Computed values

Within PBE+U, trigonal TlZnCoF6 (#163) is found to have a net moment of 0.0 μB/atom.
KFeSe2 (C2/c) was studied in HSE06 hybrid DFT, where its net moment equals 0.0 μB/atom.
orthorhombic VNbO4 (#65) was studied in optB88-vdW, where its net moment equals 0.3 μB/atom.
rhombohedral cobalt aluminide (CoAl) (#166) ((0001) biaxial strain, ε = -1%) was studied in LAK, where its net moment equals 0.7 μB/atom.
Within LDA+U, monoclinic ordered MnPS1.5Se1.5 (#8) is found to have a net moment of 0.0 μB/atom.
monoclinic CrTiCN (#8) (+1.5% biaxial strain in (001), no Poisson relaxation) was studied in r2SCAN+rVV10, where its net moment equals 0.0 μB/atom.
Within r2SCAN meta-GGA, tetragonal Ba2RuSnO6 (#123) ((001) biaxial strain, ε = +1%) (remark: doubtful) is found to have a net moment of 0.2 μB/atom.
Within PBE+U, PbFeVO5 (C2/m) is found to have a net moment of 0.0 μB/atom.
Within DFT (PBEsol), orthorhombic Fe3CoPt3Ni5 (#25) ((001) biaxial strain, ε = +1%) is found to have a net moment of 1.2 μB/atom.
Within AM05, trigonal MnCoSeTe (#156) is found to have a net moment of 0.8 μB/atom.
tetragonal Pb2FeNbO6 (#123) (+2.4% biaxial strain in (001), no Poisson relaxation) was studied in DFT (PBE) (remark: not the ground state), where its net moment equals 0.4 μB/atom.
triclinic FeCoC2O6 (#2) was studied in PBE+U, where its net moment equals 0.0 μB/atom.